Calculations on tetragonal Tl2CdI2Cl2 (space group I4/mmm) with r²SCAN+rVV10 yield a ΔE_hull of 15 meV per atom, an atomisation energy per atom of 2.68 eV/atom, a density of 6.07 g/cc and an energy of formation including the spin-orbit interaction of -0.971 eV/atom.